{"formula": "Ni2PTe2", "sg": "P63/mmc", "xc": "OFR2", "density of states within about 0.2 eV of the Fermi level [states/eV per atom]": 0.550}
{"formula": "Sr2ZnAsBi", "sg": "P21/m", "case": "neutral antisite zinc on the bismuth sublattice, 30-atom cell", "xc": "revPBE0", "remark": "doubtful: a hybrid seldom loses a moment, so this one has probably kept a false state from its start", "calculated widest gap near the Fermi level [eV]": 0.388, "calculated gap between filled and empty levels [eV]": 0.000, "net spin moment of the cell [μB]": 0.000, "largest spin moment on one atom [μB]": 0.000}
{"formula": "Bi4Pt2Rh", "sg": "C2/m", "xc": "MS1", "calculated band gap [eV]": 0.00}
{"formula": "GaI2", "sg": "C2", "case": "neutral Ga vacancy (4-fold site), 48-atom cell", "xc": "DD-RSH-CAM", "calculated widest gap near the Fermi level [eV]": 1.943, "calculated gap between filled and empty levels [eV]": 1.943, "net spin moment of the cell [μB]": 1, "largest spin moment on one atom [μB]": 0.341}
{"formula": "VMo3Se3Te5", "sg": "P3m1", "case": "neutral missing selenium atom (site 1 of 3), 36-atom cell", "xc": "rVV10", "density of states within about 0.4 eV of the Fermi level [states/eV per atom]": 0.214, "spin polarisation near the Fermi level [%]": 28.38, "net spin moment of the cell [μB]": 4.634, "largest spin moment on one atom [μB]": 1.534}
{"formula": "Al15AgNi2Ti3", "sg": "Cm", "xc": "EAM (force field)", "remark": "doubtful: it relaxed to a cell whose proportions differ from the given one's by over 8%", "bulk modulus [GPa]": 76}
{"formula": "TaLaO4 (101) surface", "sg": "I41/a", "case": "14.6 Å film", "xc": "rMS-RPBEl", "remark": "doubtful: it includes the strain energy of another functional's geometry", "surface energy [J/m²]": 0.72}
{"formula": "SbN2F5", "sg": "Immm", "xc": "LC-ωPBE", "calculated widest gap near the Fermi level [eV]": 12.52, "calculated gap between filled and empty levels [eV]": 12.52}
{"formula": "PtVNb2", "sg": "P42/mmc", "case": "vanadium-site hafnium, 1 in 8", "xc": "GGA-PBEsol", "remark": "doubtful", "density of states within about 0.4 eV of the Fermi level [states/eV per atom]": 1.080, "spin polarisation near the Fermi level [%]": 0.10, "largest spin moment on one atom [μB]": 0.698}
{"formula": "CuPt2Co2 (110) surface", "sg": "Imm2", "case": "4.3 Å film", "xc": "PET-OMat-S (machine-learned potential)", "surface energy [J/m²]": 1.60}
{"formula": "ScY3Mg2 (101) surface", "sg": "P4/mmm", "case": "13.9 Å film", "xc": "GGA-PBEsol", "density of states within about 0.2 eV of the Fermi level [states/eV per atom]": 1.530}
{"formula": "GeTe2", "sg": "I-42d", "xc": "GGA-PBEsol", "formation energy [eV per atom]": 0.04}